formula	space group	system	functional	result
ScTaRuIr	F-43m	Zr(Ta) center, sublattice concentration 1/8	r2SCAN+SOC	average DOS within approximately ±0.4 eV of the Fermi level 0.763 states/eV per atom
L12 TiAl3	Pm-3m	(111) surface, 9.1 Å film	PBEsol	workfunction 4.43 eV
MgY3N	-	(10-10) film, about 8 Å thick ({211} on the underlying cubic axes)	vdW-DF-cx	average DOS within approximately ±0.2 eV of the Fermi level 0.944 states/eV per atom
Hf3S5Se	Cm	-	HSE06+D3	hole effective mass (harmonic mean over directions) 0.343 mₑ